First-principles data

formula	symmetry	functional	result
Y₄AlGe₈	Pmm2, No. 25	DFT (r2SCAN)	average QTAIM charge of Y 1.63 e; average QTAIM charge of Al 1.55 e; average QTAIM charge of Ge -1.01 e
Rb₂PdBr₃Cl	Amm2, No. 38	r²SCAN+rVV10	average QTAIM charge of Rb 0.85 e; average QTAIM charge of Pd 0.49 e; average QTAIM charge of Br -0.52 e; average QTAIM charge of Cl -0.62 e
half-Heusler GdNiSb	-	DFT (r2SCAN)	average QTAIM charge of Gd 1.48 e; average QTAIM charge of Ni -0.65 e; average QTAIM charge of Sb -0.82 e
Ca3Ni4Sn4	I-43m	DFT (r2SCAN)	average QTAIM charge of Ca 1.36 e; average QTAIM charge of Ni -0.50 e; average QTAIM charge of Sn -0.52 e
La₂YAu	P4mm, No. 99	DFT (r2SCAN)	average QTAIM charge of La 0.34 e; average QTAIM charge of Y 1.14 e; average QTAIM charge of Au -1.83 e
BaAg₂GeTeSe₃	P1, No. 1	r²SCAN+rVV10	average QTAIM charge of Ag 0.25 e; average QTAIM charge of Ba 1.48 e; average QTAIM charge of Ge 0.90 e; average QTAIM charge of Te -0.52 e; average QTAIM charge of Se -0.78 e
CoTi₂O₅	Cmcm, No. 63	r²SCAN+U	average QTAIM charge of Co 1.43 e; average QTAIM charge of Ti 2.38 e; average QTAIM charge of O -1.24 e
CoNi2Ir3	C2/m	DFT (r2SCAN)	average QTAIM charge of Co 0.48 e; average QTAIM charge of Ni 0.25 e; average QTAIM charge of Ir -0.33 e
FeCoNiZn	F4̄3m, No. 216	DFT (r2SCAN)	average QTAIM charge of Fe 0.36 e; average QTAIM charge of Co -0.15 e; average QTAIM charge of Ni -0.37 e; average QTAIM charge of Zn 0.16 e
Co₄Rh₅	I4/mmm, No. 139	DFT (r2SCAN)	average QTAIM charge of Co 0.29 e; average QTAIM charge of Rh -0.23 e
Ba₄Rh₃NbO₁₂	R3̄m, No. 166	DFT (r2SCAN)	average QTAIM charge of Ba 1.62 e; average QTAIM charge of Rh 1.47 e; average QTAIM charge of Nb 2.79 e; average QTAIM charge of O -1.14 e
SrGeSeO₆	P3̄1c, No. 163	DFT (r2SCAN)	average QTAIM charge of Sr 1.72 e; average QTAIM charge of Ge 2.54 e; average QTAIM charge of Se 2.91 e; average QTAIM charge of O -1.19 e
La₂Rh₃Ir₃B₄	P2/m, No. 10	DFT (r2SCAN)	average QTAIM charge of La 1.54 e; average QTAIM charge of Rh -0.35 e; average QTAIM charge of Ir -0.59 e; average QTAIM charge of B -0.06 e
K2EuSi4O10	P-1	DFT (r2SCAN)	average QTAIM charge of K 0.88 e; average QTAIM charge of Eu 1.65 e; average QTAIM charge of Si 3.33 e; average QTAIM charge of O -1.67 e
Sc3P2	Pnma	DFT (r2SCAN)	average QTAIM charge of Sc 1.40 e; average QTAIM charge of P -2.10 e
SrIrBN	P4/nmm	DFT (r2SCAN)	average QTAIM charge of Sr 1.49 e; average QTAIM charge of Ir -0.50 e; average QTAIM charge of B 1.07 e; average QTAIM charge of N -2.06 e
Na₅AmTaP₄	Cc, No. 9	DFT (r2SCAN)	average QTAIM charge of Na 0.82 e; average QTAIM charge of Am 1.28 e; average QTAIM charge of Ta 1.47 e; average QTAIM charge of P -1.71 e
Sn₂Bi	Fmmm, No. 69	r²SCAN+rVV10	average QTAIM charge of Sn 0.07 e; average QTAIM charge of Bi -0.14 e
InAm₂NbO₇	Imma, No. 74	DFT (r2SCAN)	average QTAIM charge of In 1.99 e; average QTAIM charge of Am 2.10 e; average QTAIM charge of Nb 2.90 e; average QTAIM charge of O -1.30 e
HfNb₅C₄	C2/m, No. 12	DFT (r2SCAN)	average QTAIM charge of Hf 1.98 e; average QTAIM charge of Nb 1.16 e; average QTAIM charge of C -1.95 e
SrCa₂PuTe₄	P2/m, No. 10	r²SCAN+rVV10	average QTAIM charge of Sr 1.45 e; average QTAIM charge of Ca 1.46 e; average QTAIM charge of Pu 1.40 e; average QTAIM charge of Te -1.45 e
C₁₃H₁₀N₂O₄	P2₁, No. 4	r²SCAN+rVV10	average QTAIM charge of C 0.24 e; average QTAIM charge of H 0.13 e; average QTAIM charge of O -0.86 e; average QTAIM charge of N -0.48 e
AcAlMoO₆	P312, No. 149	DFT (r2SCAN)	average QTAIM charge of Al 2.59 e; average QTAIM charge of Ac 2.43 e; average QTAIM charge of Mo 2.89 e; average QTAIM charge of O -1.32 e
SrMgNiGa	R3m, No. 160	DFT (r2SCAN)	average QTAIM charge of Sr 1.29 e; average QTAIM charge of Mg 1.11 e; average QTAIM charge of Ni -1.39 e; average QTAIM charge of Ga -1.01 e
SrNb₅O₁₃	Pbcm, No. 57	DFT (r2SCAN)	average QTAIM charge of Sr 1.72 e; average QTAIM charge of Nb 2.82 e; average QTAIM charge of O -1.22 e
AuV₃O₉	C2/c, No. 15	DFT (r2SCAN)	average QTAIM charge of Au 1.44 e; average QTAIM charge of V 2.28 e; average QTAIM charge of O -0.92 e
Sr₃Pt₂Ge₂	Immm, No. 71	DFT (r2SCAN)	average QTAIM charge of Sr 1.37 e; average QTAIM charge of Pt -1.65 e; average QTAIM charge of Ge -0.40 e
FeNi	Cm, No. 8	DFT (r2SCAN)	average QTAIM charge of Fe 0.28 e; average QTAIM charge of Ni -0.28 e
HfZrN₂	P6₃/mmc, No. 194	DFT (r2SCAN)	average QTAIM charge of Hf 2.22 e; average QTAIM charge of Zr 1.63 e; average QTAIM charge of N -1.92 e
C₁₂H₄₄N₄O₁₆P₄	P1̄, No. 2	r²SCAN+rVV10	average QTAIM charge of C 0.25 e; average QTAIM charge of H 0.23 e; average QTAIM charge of P 3.85 e; average QTAIM charge of O -1.49 e; average QTAIM charge of N -1.10 e
CsAuSiS₃	C2/m, No. 12	r²SCAN+rVV10	average QTAIM charge of Cs 0.84 e; average QTAIM charge of Au 0.03 e; average QTAIM charge of Si 2.68 e; average QTAIM charge of S -1.18 e
CsCo2Se3	Cmcm	r²SCAN+rVV10	average QTAIM charge of Cs 0.81 e; average QTAIM charge of Co 0.64 e; average QTAIM charge of Se -0.70 e